Calculated properties

Task: estimate the HSE06 result for BeCu2S2 in C222, orthorhombic.
Answer: calculated bandgap energy 1.50 eV

Q: What does r²SCAN give for CuAgF4 in P21/c, monoclinic?
A: The calculated bandgap energy is 0.55 eV.

Task: estimate the HSE06 result for chalcopyrite AlGaAs2.
Answer: calculated bandgap energy 2.09 eV

Task: estimate the HSE06 result for SnMgRb2S4 in C2, monoclinic.
Answer: calculated bandgap energy 3.61 eV

Task: estimate the HSE06 result for Sn2MgCa2Sr in I-42d, tetragonal.
Answer: calculated bandgap energy 1.00 eV

Task: estimate the HSE06 result for defect chalcopyrite Al2HgSe4.
Answer: calculated bandgap energy 2.41 eV

Task: estimate the r2SCAN+rVV10 result for Tl2Au3Te2 in R-3m, rhombohedral.
Answer: calculated bandgap energy 0.00 eV

Q: What does PBE give for ZrNa2Te3 in C2/m, monoclinic?
A: The calculated bandgap energy is 0.73 eV.

Task: estimate the HSE06 result for AuAg3S2 in R-3m, rhombohedral.
Answer: calculated bandgap energy 1.90 eV

Q: What does r2SCAN+rVV10 give for Rb4CsCl5 in C2/m, monoclinic?
A: The calculated bandgap energy is 4.80 eV.

Task: estimate the HSE06 result for wurtzite ZnO in P63mc, hexagonal.
Answer: calculated bandgap energy 2.53 eV
Measurements on ZnO (P63mc) find a band gap of 3.2 eV (300 K).

Task: estimate the r2SCAN0 result for anhydrite-type NaClO4.
Answer: calculated bandgap energy 9.39 eV

Task: estimate the HSE06 result for Ga2TlKRb in I4/mmm, tetragonal.
Answer: calculated bandgap energy 0.57 eV

Q: What does HSE06 give for Th3Nd2O9 in I-4m2, tetragonal (remark: 4f levels left out)?
A: The calculated bandgap energy is 4.13 eV.

Task: estimate the r2SCAN+rVV10 result for Rb2Nb3Cl9 in C2/m.
Answer: calculated bandgap energy 1.19 eV

Task: estimate the HSE06 result for Al2BaTe4 in I422, tetragonal.
Answer: calculated bandgap energy 2.24 eV

Task: estimate the r2SCANh result for GaLaTeO6 in P312, trigonal.
Answer: calculated bandgap energy 5.07 eV

Q: What does r²SCAN give for WPbBa2O6 in C2/m, monoclinic?
A: The calculated bandgap energy is 2.25 eV.

Q: What does an optimally tuned hybrid with spin-orbit coupling give for CdSO4 in P6222, hexagonal?
A: The calculated bandgap energy is 7.60 eV.

Task: estimate the r2SCAN+U result for TiScMnO4 in C2/m, monoclinic.
Answer: calculated bandgap energy 1.22 eV

Task: estimate the HSE06 result for B3PS6 in R3, rhombohedral.
Answer: calculated bandgap energy 2.81 eV

Q: What does HSE06 give for Li47N11Te7 in Cm, monoclinic?
A: The calculated bandgap energy is 3.10 eV.

Task: estimate the r2SCANh result for Y(IO3)2Cl in P-6m2.
Answer: calculated bandgap energy 3.70 eV

Q: What does HSE06 give for Ca2BeP2 in Pbcm?
A: The calculated bandgap energy is 1.17 eV.

Q: What does HSE06 give for γ-Fe2SiO4?
A: The calculated bandgap energy is 3.10 eV.

Q: What does HSE06 give for Bi2GdO4Br in P4/mmm, tetragonal?
A: The calculated bandgap energy is 2.26 eV.

Q: What does HSEsol give for Y4Ge2BrCl3 in Pm, monoclinic?
A: The calculated bandgap energy is 0.44 eV.

Task: estimate the HSE06 result for In2MgTe4 in I-4, tetragonal.
Answer: calculated bandgap energy 2.03 eV

Q: What does PBEsol give for InZrRu2 in Fm-3m, cubic?
A: The calculated bandgap energy is 0.00 eV.

Q: What does HSE06 give for Pt3NiS4 in P42/m, tetragonal?
A: The calculated bandgap energy is 1.41 eV.

Task: estimate the GW (G0W0 from r2SCAN) result for Li7N2Br in R-3m (start: r²SCAN).
Answer: calculated bandgap energy 2.98 eV

Q: What does PBE give for IrRu5Si4 in P4/mmm, tetragonal (spin-restricted)?
A: The calculated bandgap energy is 0.00 eV.